First-principles data

Hg4SSe2Te in P2/m was studied in GGA-PBEsol (remark: doubtful), where its density of states N(E) averaged over approximately E_F ± 0.2 eV equals 0.495 states/eV per atom.
WSeTe in P-3m1 was studied in rVV10, where its density of states N(E) averaged over approximately E_F ± 0.2 eV equals 0.432 states/eV per atom.
alpha-MnSe was studied in TPSS (remark: not the ground state), where its density of states N(E) averaged over approximately E_F ± 0.2 eV equals 0.407 states/eV per atom, its mean Fermi velocity ⟨v_F⟩ equals 4.980 10⁵ m/s, its spin polarisation in the vicinity of the Fermi level equals 11.73 % and its largest atomic spin magnetic moment equals 4.334 Bohr magnetons.
Sr2Ag3 in Immm (using the Sr2Pd3 cell parameters) was studied in GGA-PBEsol, where its density of states N(E) averaged over approximately E_F ± 0.2 eV equals 0.525 states/eV per atom, its polarization-averaged intraband plasma energy equals 3.902 eV and its ρ_0λ averaged over transport directions equals 17.91 10⁻¹⁶ Ω m².
NbVW in P3m1 was studied in DFT-LDA, where its density of states N(E) averaged over approximately E_F ± 0.2 eV equals 1.121 states/eV per atom and its mean Fermi velocity ⟨v_F⟩ equals 3.780 10⁵ m/s.
Within rSCAN, Pt3Rh in Cmmm is found to have a density of states N(E) averaged over approximately E_F ± 0.2 eV of 1.791 states/eV per atom and a mean Fermi velocity ⟨v_F⟩ of 3.350 10⁵ m/s.
HfV2N in P4/nmm was studied in DFT-LDA, where its density of states N(E) averaged over approximately E_F ± 0.2 eV equals 0.908 states/eV per atom.
SrTiPt2Ga in I-4m2 (-0.5% biaxial strain parallel to (001)) was studied in r²SCAN-L, where its density of states N(E) averaged over approximately E_F ± 0.2 eV equals 1.008 states/eV per atom, its strain energy E_s equals 0.517 meV/atom and its average of the two in-plane principal stresses (tension taken as positive) equals -0.543 GPa.
YRh2Zn3 in P6/mmm was studied in r2SCAN meta-GGA, where its density of states N(E) averaged over approximately E_F ± 0.2 eV equals 0.508 states/eV per atom, its polarization-averaged intraband plasma energy equals 4.921 eV, its ω_p (basal plane) equals 4.241 eV, its ω_p ∥ c equals 6.055 eV, its ρ_0λ averaged over transport directions equals 12.30 10⁻¹⁶ Ω m² and its ρλ perpendicular to the c-axis equals 15.38 10⁻¹⁶ Ω m².
Within HSEsol, ZnPdCuSn in I-4m2 is found to have a density of states N(E) averaged over approximately E_F ± 0.2 eV of 0.191 states/eV per atom and a mean Fermi velocity ⟨v_F⟩ of 11.03 10⁵ m/s.
Within GGA-PBEsol, In4AlPBi4 in I-4m2 is found to have a density of states N(E) averaged over approximately E_F ± 0.2 eV of 0.069 states/eV per atom, a G_VRH of 16.97 GPa, a polycrystalline Young's modulus (Hill) of 44.79 GPa, a C11 of 66.63 GPa, a C12 of 25.09 GPa and a C13 of 33.29 GPa.
Within HSE06 hybrid DFT, B19 TiPd in Pmma (+2.4% biaxial strain in the (100) plane, other dimensions held) is found to have a density of states N(E) averaged over approximately E_F ± 0.2 eV of 0.775 states/eV per atom, a mean Fermi velocity ⟨v_F⟩ of 3.665 10⁵ m/s, a strain energy E_s of 19.22 meV/atom and an average of the two in-plane principal stresses (tension taken as positive) of 7.735 GPa.
TiMoGe in Pmm2 (using the TiNbGe cell parameters) was studied in rSCAN, where its density of states N(E) averaged over approximately E_F ± 0.2 eV equals 0.511 states/eV per atom.
CsWBr6 in R-3m (+3% biaxial strain parallel to (0001)) was studied in mBEEF, where its density of states N(E) averaged over approximately E_F ± 0.2 eV equals 1.536 states/eV per atom, its strain energy E_s equals 3.297 meV/atom and its average of the two in-plane principal stresses (tension taken as positive) equals 0.503 GPa.
Within DFT-LDA, BaNiSe3 in P6_3/mmc is found to have a density of states N(E) averaged over approximately E_F ± 0.2 eV of 0.789 states/eV per atom.
HfMnPdRh in F-43m was studied in DFT-LDA, where its density of states N(E) averaged over approximately E_F ± 0.2 eV equals 0.780 states/eV per atom, its mean Fermi velocity ⟨v_F⟩ equals 3.784 10⁵ m/s, its spin polarisation in the vicinity of the Fermi level equals -32.42 % and its largest atomic spin magnetic moment equals 3.487 Bohr magnetons.
Within r2SCAN meta-GGA, Y3Au2In in P4/mmm (-1% biaxial strain in the (100) plane) is found to have a density of states N(E) averaged over approximately E_F ± 0.2 eV of 0.564 states/eV per atom, a strain energy E_s of 1.541 meV/atom and an average of the two in-plane principal stresses (tension taken as positive) of -1.026 GPa.
Zr2Cd3 in P4/nmm was studied in r2SCAN meta-GGA (remark: doubtful), where its density of states N(E) averaged over approximately E_F ± 0.2 eV equals 0.663 states/eV per atom.
TiSeTe in P-3m1 was studied in DFT-LDA, where its density of states N(E) averaged over approximately E_F ± 0.2 eV equals 0.431 states/eV per atom.
SrAg2P4 in I4/mmm (on the lattice of SrPd2P4) was studied in LAK, where its density of states N(E) averaged over approximately E_F ± 0.2 eV equals 0.348 states/eV per atom.
SiSe2F5 in C2/m (+0.75% shear strain between [100] and [010]) was studied in r²SCAN+D3(BJ), where its density of states N(E) averaged over approximately E_F ± 0.2 eV equals 0.111 states/eV per atom, its strain energy E_s equals 0.090 meV/atom and its shear stress τ equals 0.245 GPa.
Ti2IrSi2 in P4/mbm was studied in TPSS, where its density of states N(E) averaged over approximately E_F ± 0.2 eV equals 0.512 states/eV per atom.
Within r²SCAN+SOC, NbCu5 in F-43m is found to have a density of states N(E) averaged over approximately E_F ± 0.2 eV of 0.483 states/eV per atom.
Pd2In3 in P-3m1 (-2.4% biaxial strain in the (0001) plane) was studied in HSE06 hybrid DFT, where its density of states N(E) averaged over approximately E_F ± 0.2 eV equals 0.237 states/eV per atom.